Compound; Symmetry; Method; Shear modulus [GPa]; Young modulus [GPa]; expt.
Rb6BaI8; Fm-3m; r2SCAN; 5; 12; -
ordered Sn0.5Ge0.5; #12; r2SCAN; 36; 88; -
NaSrNbVO6; #4; r2SCAN; 78; 199; -
Sc4Pt4BiSb3; #215; r2SCAN; 57; 148; -
V5Si3; #140; r2SCAN; 130.2; 323; shear modulus = 101 GPa, Young's modulus = 257 GPa (D8m)
BaRhO3; #62; PBEsol; 34; 89; -
CrSi2O5; #12; r2SCAN+U; 36; 95; -
Ca2CoAlO5; P21/c; r2SCAN+U; 68; 175; -